First-principles data

According to DFT-PBEsol, a neutral Hg vacancy (site 2 of 2) in Cd2HgS3 (space group Cm) (36-atom cell) has an average outward displacement of the defect's nearest neighbors of -0.145 angstrom and a maximum host-atom displacement Δr_max of 0.157 angstrom. At the hybrid DFT (HSE06) level, the V_S^0 defect (next to 6 Pb) in Pb2MgS2Se (space group #156) (24-atom cell) shows an average outward displacement of the defect's nearest neighbors of -0.080 angstrom and a maximum host-atom displacement Δr_max of 0.115 angstrom. According to DFT (r2SCAN), a neutral Mg vacancy in Mg2Rh (space group I4/mmm) (27-atom cell) has an average outward displacement of the defect's nearest neighbors of -0.021 angstrom and a maximum host-atom displacement Δr_max of 0.149 angstrom. According to DFT (r2SCAN), the V_Sn^0 defect (site 3 of 3) in Sn4PtIr3La2 (space group #115) (30-atom cell) has an average outward displacement of the defect's nearest neighbors of -0.353 angstrom and a maximum host-atom displacement Δr_max of 0.953 angstrom. According to DFT (r2SCAN), the In_Al^0 defect in Al2In5As7 (space group #119) (28-atom cell) has an average outward displacement of the defect's nearest neighbors of 0.140 angstrom and a maximum host-atom displacement Δr_max of 0.144 angstrom. According to DFT (r2SCAN), the In_P^0 defect in In4PAs2Sb (space group #111) (32-atom cell) has an average outward displacement of the defect's nearest neighbors of 0.182 angstrom and a maximum host-atom displacement Δr_max of 0.258 angstrom. According to DFT (r2SCAN), the V_Zn^0 defect (site 2 of 3) in Zn9Mg2Sr (space group #12) (36-atom cell) has an average outward displacement of the defect's nearest neighbors of -0.027 angstrom and a maximum host-atom displacement Δr_max of 0.194 angstrom. According to r2SCAN+D3(BJ), the V_Bi^0 defect (site 1 of 4) in Bi4Sb2Se3Te6 (space group #156) (45-atom cell) has an average outward displacement of the defect's nearest neighbors of -0.069 angstrom and a maximum host-atom displacement Δr_max of 0.262 angstrom. According to hybrid DFT (HSE06), the V_As^0 defect in NiNaAsO4 (space group #2) (42-atom cell) has an average outward displacement of the defect's nearest neighbors of -0.198 angstrom and a maximum host-atom displacement Δr_max of 1.685 angstrom. At the DFT (r2SCAN) level, the Sr_Mg^0 defect in Al8MgSr3 (space group #160) (48-atom cell) shows an average outward displacement of the defect's nearest neighbors of 0.041 angstrom and a maximum host-atom displacement Δr_max of 0.053 angstrom. At the DFT (r2SCAN) level, the Cu_Sb^0 defect (site 3 of 3) in Cu3AgSr2Sb4 (space group #115) (40-atom cell) shows an average outward displacement of the defect's nearest neighbors of -0.153 angstrom and a maximum host-atom displacement Δr_max of 0.257 angstrom. At the DFT (r2SCAN) level, the V_Cd^0 defect (site 1 of 6) in HgCd6MgTe8 (space group #1) (32-atom cell) shows an average outward displacement of the defect's nearest neighbors of -0.214 angstrom and a maximum host-atom displacement Δr_max of 0.269 angstrom. According to DFT-PBEsol, the Zn_Ga^0 defect (10-fold site) in Ga3Zn7 (space group #2) (30-atom cell) has an average outward displacement of the defect's nearest neighbors of -0.040 angstrom and a maximum host-atom displacement Δr_max of 0.093 angstrom. At the DFT (r2SCAN) level, the V_Pt^0 defect (site 1 of 4) in Pt7HfCa2P3 (space group #119) (26-atom cell) shows an average outward displacement of the defect's nearest neighbors of -0.009 angstrom and a maximum host-atom displacement Δr_max of 0.100 angstrom. According to DFT-PBEsol, a neutral La-on-Co antisite (4-fold site) in La2Co3PtAs4 (space group P-4m2) (30-atom cell) has an average outward displacement of the defect's nearest neighbors of 0.312 angstrom and a maximum host-atom displacement Δr_max of 0.315 angstrom. At the DFT (r2SCAN) level, the Ti_Ga^0 defect (site 1 of 2) in Ga6Ti (space group #194) (28-atom cell) shows an average outward displacement of the defect's nearest neighbors of -0.005 angstrom and a maximum host-atom displacement Δr_max of 0.147 angstrom.